First-principles data

BiSbS3 (C2/m, monoclinic), 2D sheet, 1 ML
functional: PET-OMAD-S (machine-learned potential)
remark: doubtful: it includes the strain energy of another functional's geometry
enthalpy of formation: -0.26 eV/atom

MoTiSi2 (Pmn21, orthorhombic)
functional: DFT (r2SCAN)
enthalpy of formation: -0.52 eV/atom

GaInO3 (R-3, rhombohedral)
functional: DFT (PBE)
remark: doubtful: it includes the strain energy of another functional's geometry
enthalpy of formation: -1.64 eV/atom

Cd3Mg4O7 (C2/m, monoclinic)
functional: SevenNet-l3i5 (machine-learned potential)
enthalpy of formation: -1.90 eV/atom

PtZrSi2 (Pmn21, orthorhombic)
functional: DFT (PBE)
enthalpy of formation: -0.71 eV/atom

BiMgK (P4/nmm, tetragonal)
functional: PET-OMat-S (machine-learned potential)
enthalpy of formation: -0.46 eV/atom

ordered GeS0.5Se0.5 (P21/m, monoclinic)
functional: MACE-MPA-0 (machine-learned potential)
remark: doubtful: it includes the strain energy of another functional's geometry
enthalpy of formation: -0.24 eV/atom

Ba2TaSnO6 (Fm-3m)
functional: DFT (r2SCAN)
enthalpy of formation: -2.80 eV/atom

BiSbSeTe2 (P21/m, monoclinic)
functional: r²SCAN+rVV10
remark: doubtful: it includes the strain energy of another functional's geometry
enthalpy of formation: -0.27 eV/atom

Sn8CuAu (C222, orthorhombic)
functional: DFT (PBEsol)
enthalpy of formation: -0.07 eV/atom

NbRuSr2O6 (I4/m, tetragonal)
functional: MACE-MPA-0 (machine-learned potential)
enthalpy of formation: -2.52 eV/atom

TaNb2W3C5 (Cm)
functional: PET-MAD-S 1.6 (machine-learned potential)
enthalpy of formation: -0.31 eV/atom

Mo2Nb (Fmmm, orthorhombic)
functional: PET-MAD-S 1.6 (machine-learned potential)
enthalpy of formation: -0.04 eV/atom

Co3Ti2HfGe2Si (Pm, monoclinic)
functional: MACE-MPA-0 (machine-learned potential)
enthalpy of formation: -0.67 eV/atom

chalcopyrite CGSe (I-42d, tetragonal)
functional: DFT (PBE)
remark: doubtful: it includes the strain energy of another functional's geometry
enthalpy of formation: -0.46 eV/atom
measured: formation enthalpy -316.6 kJ/mol

Cr2Nb2CN (P4mm, tetragonal)
functional: optB88-vdW
remark: doubtful: it includes the strain energy of another functional's geometry
enthalpy of formation: -0.71 eV/atom

Nb3AsP2 (Imm2, orthorhombic)
functional: AM05
remark: doubtful: it includes the strain energy of another functional's geometry
enthalpy of formation: -0.96 eV/atom

Au4Br3Cl (Imm2)
functional: r²SCAN+D3(BJ)
remark: doubtful: it includes the strain energy of another functional's geometry
enthalpy of formation: -0.24 eV/atom

InAl2ScN4 (Pmmm, orthorhombic)
functional: DFT (PBE)
remark: doubtful: it includes the strain energy of another functional's geometry
enthalpy of formation: -0.76 eV/atom

ordered CdS0.75Se0.25 (Cm, monoclinic)
functional: PET-OMAD-S (machine-learned potential)
enthalpy of formation: -0.61 eV/atom

Ag2Co2SiGe3 (Pm, monoclinic)
functional: DFT (PBE)
remark: doubtful: it includes the strain energy of another functional's geometry
enthalpy of formation: -0.02 eV/atom

BiCu4As3S4 (Pm, monoclinic)
functional: DFT (LDA)
remark: doubtful: it includes the strain energy of another functional's geometry
enthalpy of formation: -0.21 eV/atom

1T-TiSSe (P3m1, trigonal), 2D sheet, 1 ML
functional: rev-vdW-DF2
enthalpy of formation: -1.24 eV/atom

MgCd2Hg3O6 (Cm)
functional: SevenNet-l3i5 (machine-learned potential)
enthalpy of formation: -0.84 eV/atom